First-principles data

formula; space group; system; theory; remark; result; experiment
VBiS4; P-6m2; -; DFT-PBE; -; "near-Fermi-level density of states (DOS, window half-width ≈ 0.2 eV) 0.686 states/eV per atom; spin polarization near EF -19.04 %; largest local magnetic moment (spin contribution) 0.840 Bohr magnetons"; -
SbB5N6; P-6m2; -; DFT (LDA); doubtful: it includes the strain energy of another functional's geometry; ΔHf 0.44 eV per atom; -
ZrHfN2; P-6m2; (0001) in-plane biaxial strain of -1%; DFT-PBE; doubtful; mean carrier speed at the Fermi energy 4.797 10⁵ m/s; -
ZnK2H2Br2; P4/mmm; -; r2SCAN+D3(BJ); -; volume per atom 23.0 Å3/atom; -
Ba2NbSnO6; P4/mmm; -; SevenNet-l3i5 (machine-learned potential); without LO-TO splitting; ω_max(Γ) 554 cm⁻¹; -
HgGeBi2; P3m1; at the lattice parameters of HgSiBi2; PW91; -; "near-Fermi-level density of states (DOS, window half-width ≈ 0.2 eV) 0.494 states/eV per atom; mean carrier speed at the Fermi energy 4.673 10⁵ m/s"; -
Pt2Te3; R-3m; -; PBE+D3(BJ); -; near-Fermi-level density of states (DOS, window half-width ≈ 0.2 eV) 0.283 states/eV per atom; -
VCoSe4; Cmmm; under an applied pressure of 7.5 GPa; PET-MAD-S 1.6 (machine-learned potential); -; volume per atom 17.9 Å3/atom; -
CaFCl; P4/nmm; at the lattice parameters of SrFCl; r2SCAN+D3(BJ); -; "wavenumber of the lowest-lying optical phonon at the Brillouin zone centre (negative if imaginary) 75.99 cm⁻¹; average ε∞ 2.746; n_avg (long-wavelength limit, mean over directions) 1.657; linear birefringence (e-ray index minus o-ray index) -0.026"; unstrained CaFCl (rorisite, P4/nmm): refractive index = 1.635 (at 589 nm, along c)
IrCrBi2O6; P4mm; -; r2SCAN+rVV10; doubtful; "near-Fermi-level density of states (DOS, window half-width ≈ 0.2 eV) 0.111 states/eV per atom; spin polarization near EF 42.80 %"; -
SnSSe; P6_3mc; at the lattice parameters of WSSe; MS2; -; electronic density of states at the Fermi level N(EF) 0.522 states/eV per atom; -
M23C6-type Cr21Mo2C6; -; -; DFT-PBE; -; ΔHf -0.09 eV per atom; -